DFT results

According to PBEsol, Ge3Zr2TiO9 [Amm2] has a reciprocal of the direction-averaged inverse hole effective mass of 0.756 m_0.
According to LDA, K2TaNbO6 [R3m] (-2.25% biaxial strain in the (0001) plane) (remark: doubtful) has a reciprocal of the direction-averaged inverse hole effective mass of 1.385 m_0.
According to r2SCAN, CaSrTi2O6 [Amm2] (-3% biaxial strain in the (001) plane) (remark: doubtful) has a reciprocal of the direction-averaged inverse hole effective mass of 1.318 m_0 and an E_strained − E_unstrained of 26.27 meV per atom.
At the GLLB-SC level, W3MoS2Se6 [P3m1] (-0.8% biaxial strain in the (0001) plane) (remark: doubtful) shows a reciprocal of the direction-averaged inverse hole effective mass of 1.237 m_0.
According to PBEsol, B1 AgCl (+2.4% biaxial strain in the (111) plane) (remark: doubtful) has a reciprocal of the direction-averaged inverse hole effective mass of 0.612 m_0.
According to PBE, NaAgPdH4 [P4/nmm] has a reciprocal of the direction-averaged inverse hole effective mass of 0.795 m_0, a maximum zone-centre phonon frequency ω_max of the modelled cell of 1784 1/cm and an E − E(I-4m2 ordering) of -4.006 meV per atom.
At the PBEsol level, Ga2AlN3 [P3m1] (+2% biaxial strain in the (11-20) plane) shows a reciprocal of the direction-averaged inverse hole effective mass of 0.553 m_0, an E_strained − E_unstrained of 10.59 meV per atom and an average of the two in-plane principal stresses (tension taken as positive) of 7.699 GPa.
According to PBE, Pb3ZrTi2O9 [Pm] (-1.5% uniaxial strain along [010]) (remark: doubtful) has a reciprocal of the direction-averaged inverse hole effective mass of 0.524 m_0.
At the RPBE level, cubic Cs3Sb (+2.4% uniaxial strain along [110]) shows a reciprocal of the direction-averaged inverse hole effective mass of 0.711 m_0.
At the PBE+D3 level, LiAgF4 [P21/c] (remark: doubtful) shows a reciprocal of the direction-averaged inverse hole effective mass of 5.215 m_0.
At the TPSS level, ordered Ge0.25Si0.75O2 [Cmmm] (-1.6% biaxial strain in the (001) plane) shows a reciprocal of the direction-averaged inverse hole effective mass of 1.200 m_0, an E_strained − E_unstrained of 7.119 meV per atom and an average of the two in-plane principal stresses (tension taken as positive) of -8.500 GPa.
According to PBE+D3, Al4PSb3 [Pmm2] (+1% biaxial strain in the (001) plane) (remark: doubtful) has a reciprocal of the direction-averaged inverse hole effective mass of 0.352 m_0.
According to PBE, Si2TeO3 [C2] has a reciprocal of the direction-averaged inverse hole effective mass of 1.455 m_0.
According to optB88-vdW, paraelectric LiNbO3 (+3% uniaxial strain along [1-100]) (remark: doubtful) has a reciprocal of the direction-averaged inverse hole effective mass of 1.918 m_0.
According to PBEsol, KInP2S7 [C2] (remark: doubtful) has a reciprocal of the direction-averaged inverse hole effective mass of 1.071 m_0.
At the PBE level, NaLaHf2O6 [I-42m] (-1% biaxial strain in the (110) plane) shows a reciprocal of the direction-averaged inverse hole effective mass of 1.214 m_0, an E_strained − E_unstrained of 3.330 meV per atom and an average of the two in-plane principal stresses (tension taken as positive) of -3.781 GPa.